We ran GGA-PBEsol on a neutral molybdenum-on-bismuth antisite (Mo_{Bi}) in molybdenum bismuth fluoride (MoBiF6) in R-3, No. 148 (supercell of 32 atoms) and found that its theoretical widest gap near the Fermi level is 0.922 eV and its theoretical gap between filled and empty levels is 0.922 eV. We ran GAM on substitutional chlorine on the selenium site (Cl_{Se}) in sodium silver titanium selenide (NaAg3TiSe4) in P-43m, No. 215 (1 of 16 replaced) (remark: doubtful: the run may have ended in a false, metastable or unconverged electronic or spin state) and found that its theoretical widest gap near the Fermi level is 1.084 eV and its theoretical gap between filled and empty levels is 0.000 eV. When substitutional nitrogen on the selenium site (N_{Se}) (next to 2 Pd and 1 Sn) in palladium tin selenide (PdSnSe4) in C2/m, No. 12 (1 of 24 replaced) is calculated with CAM-B3LYP, the theoretical widest gap near the Fermi level is 2.467 eV, the theoretical gap between filled and empty levels is 2.467 eV, the net spin moment of the cell is 1 μB and the largest spin moment on one atom is 0.817 μB. When AlSiP in P3m1, No. 156 is calculated with DD-r2SCANH, the theoretical widest gap near the Fermi level is 1.788 eV and the theoretical gap between filled and empty levels is 1.788 eV. In experiments on undoped MgTiO3 (R-3), the band gap is 3.7 eV (298 K). When substitutional chromium on the magnesium site (Cr_{Mg}) in ilmenite magnesium metatitanate (1 of 14 replaced) is calculated with r2SCAN0, the theoretical widest gap near the Fermi level is 2.463 eV, the net spin moment of the cell is 4 μB and the largest spin moment on one atom is 3.440 μB. When a neutral Tl interstitial in TlCr5Se8 in C2/m (28-atom cell) is calculated with HSE, the theoretical widest gap near the Fermi level is 0.438 eV, the theoretical gap between filled and empty levels is 0.000 eV, the net spin moment of the cell is 31 μB and the largest spin moment on one atom is 3.294 μB. When substitutional indium on the chromium site (In_{Cr}) in magnesium chromium fluoride (MgCrF6) in R-3, No. 148 (1 of 4 replaced) is calculated with r²SCAN (remark: doubtful: the result may have an error that comes from the set-up or the analysis), the theoretical widest gap near the Fermi level is 1.178 eV. When a neutral zinc-on-magnesium antisite (Zn_{Mg}) (site 1 of 2) in Mg2Zn4SeTe5 in P3m1, No. 156 (supercell of 36 atoms) is calculated with HSEsol, the theoretical widest gap near the Fermi level is 1.657 eV and the theoretical gap between filled and empty levels is 1.657 eV. When a neutral hydrogen interstitial (H_{i}) in ordered KCaP0.5As0.5 in P4mm, No. 99 (supercell of 24 atoms) is calculated with HSE, the theoretical widest gap near the Fermi level is 1.146 eV, the theoretical gap between filled and empty levels is 0.676 eV, the net spin moment of the cell is 1 μB and the largest spin moment on one atom is 0.241 μB. We ran r2SCAN0 on a neutral phosphorus-on-magnesium antisite (P_{Mg}) in magnesium silver phosphide (MgAgP) in F-43m, No. 216 (supercell of 24 atoms) and found that its theoretical widest gap near the Fermi level is 0.532 eV and its theoretical gap between filled and empty levels is 0.000 eV. When As substituting for Pb in CsKCdPb in Ama2 (1 in 8) is calculated with GGA-PBEsol, the theoretical widest gap near the Fermi level is 0.221 eV and the theoretical gap between filled and empty levels is 0.000 eV. We ran rVV10 on ordered W0.25Mo0.75S1.5Se0.5 in Imm2, No. 44 and found that its theoretical widest gap near the Fermi level is 0.668 eV and its theoretical gap between filled and empty levels is 0.668 eV.